Crystal	Symmetry	System	Method	Remark	Surface energy σ [J/m²]
CsCl-type AuMg	-	(110)-oriented surface, slab thickness = 13.8 Å	optB86b-vdW	doubtful: it includes the strain energy of another functional's geometry	1.0
TiCoNiSi6	I4mm	(100) surface, 7.3 Å film	PET-OMat-S (machine-learned potential)	-	1.4
orthorhombic ZrSi2 (zirconium disilicide)	Fddd, #70	(110)-oriented surface, slab thickness = 11.0 Å	PET-OMAD-S (machine-learned potential)	-	2.0
orthorhombic Ga2AlAs3	Imm2, #44	(010)-oriented surface, slab thickness = 18.3 Å	LDA	doubtful: it includes the strain energy of another functional's geometry	0.8
WC-type molybdenum monophosphide	-	(11-20)-oriented surface, slab thickness = 9.6 Å	rev-vdW-DF2	doubtful: it includes the strain energy of another functional's geometry	2.7
Li2GaPTe	P4/mmm	(110) surface, 5.1 Å film	PBE	-	0.3
Rh2O3	R-3c	(0001) surface, 4.6 Å film	optB88-vdW	doubtful: it includes the strain energy of another functional's geometry	1.5
ZrSiTe	P4/nmm	(100) surface, 20.4 Å film	r2SCAN	doubtful: it includes the strain energy of another functional's geometry	1.5